Computed values

crystal & symmetry & functional & highest plasma frequency [eV] & ratio of the highest to the middle plasma frequency \\
\hline
hexagonal LaRh3B2 & P6/mmm & r2SCAN+rVV10 & 7.28 & 2.1 \\
orthorhombic LiSrGe2 & Pnma & r2SCAN+rVV10 & 3.74 & 1.9 \\
orthorhombic TcP2 & Pnnm & r2SCAN+rVV10 & 4.25 & 1.1 \\
hexagonal Cs2Tc3Ge3 & P-6m2 & r2SCAN+rVV10 & 3.31 & 6.4 \\
tetragonal PdBi4I2 & I4/mcm & r2SCAN+rVV10 & 4.40 & 2.4 \\
tetragonal Pd3Se & I-42m & r2SCAN+rVV10 & 2.61 & 1.6 \\
tetragonal NdRu2Ir2B4 & I4_1cd & r2SCAN+rVV10 & 2.65 & 1.0 \\
La3Ac3B2N7 & Cm & r2SCAN+rVV10 & 2.21 & 3.1 \\
orthorhombic K2NaPtGe4 & Pmmn & r2SCAN+rVV10 & 3.76 & 1.0 \\
orthorhombic zirconium diphosphide & Pnma & r2SCAN+rVV10 & 2.63 & 1.1 \\
hexagonal antiperovskite NaBa3N & - & r2SCAN+rVV10 & 2.81 & 1.0 \\
tetragonal K2PdH5 & P4/mmm & r2SCAN+rVV10 & 5.18 & 5.1 \\
hexagonal Cs2Mo3P3 & P-6m2 & r2SCAN+rVV10 & 2.68 & 4.7 \\
hexagonal BaGe3 & P6_3/mmc & r2SCAN+rVV10 & 9.38 & 3.6 \\
orthorhombic YNiC2 & Amm2 & r2SCAN+rVV10 & 4.59 & 1.8 \\
hexagonal RbW4S8 & P-6m2 & r2SCAN+rVV10 & 2.23 & 1.0 \\